Calculated properties

Task: estimate the r2SCAN on HSE06 geometries result for the scandium-vacancy pair (Sc(Al)–V(Al)) in wurtzite AlN in No. 186 (charge 0, spin 3/2, about Cs symmetry, nucleus: Al with 4 N at 1.87 to 1.89 Å, 1.87 Å from the atom with the most spin, mean of 2 alike, the higher in isotropic coupling's size of 2 such) (remark: the sign means little, as η is near 1).
Answer: ²⁷Al CQ 2.57 MHz